{"compound": "Cu₂Al₂S₃Te", "space_group": "#5", "system": "+1.5% biaxial strain in the (100) plane", "method": "r²SCAN", "lattice constant a [Å]": 11.94, "lattice constant b [Å]": 5.559, "lattice constant c [Å]": 5.569, "density [g/cm³]": 4.078, "mean distance to the nearest neighbour [Å]": 2.329, "shortest distance from S to its first shell of neighbours [Å]": 2.281}
{"compound": "rhombohedral BTO", "system": "+0.8% biaxial strain in the (11-20) plane", "method": "r²SCAN", "lowest optical phonon at the zone centre (negative if imaginary) [cm⁻¹]": 162.1, "mean electronic relative permittivity": 5.151, "long-wavelength refractive index (mean over directions)": 2.269, "measured": "unstrained BaTiO3 (P4mm): electronic permittivity 5.8 (from n squared); unstrained BaTiO3 (perovskite): refractive index 2.4 (optical)"}
{"compound": "Hg₄MgS₄Se", "space_group": "#160", "method": "HSE06", "theoretical smallest direct gap [eV]": 0.738, "hole mass (harmonic mean over directions) [m_e]": 0.205}
{"compound": "Cr2SnGe3", "space_group": "Amm2", "method": "GGA-PBEsol", "remark": "doubtful: it relaxed to a cell whose proportions differ from the given one's by over 8%", "volume [Å³ per atom]": 15}
{"compound": "two-layer pseudowollastonite (calcium metasilicate)", "space_group": "#15", "method": "LDA", "theoretical band gap [eV]": 4.8}
{"compound": "Li₂BiSbSe₄", "space_group": "#10", "method": "r²SCAN", "formation energy [eV per atom]": -0.8}
{"compound": "Pd₃Al", "space_group": "#194", "method": "GGA-PBEsol", "volume [Å³ per atom]": 14}
{"compound": "Cd₂HgS₂Te", "space_group": "#44", "method": "GGA-PBEsol", "formation energy [eV per atom]": -0.4}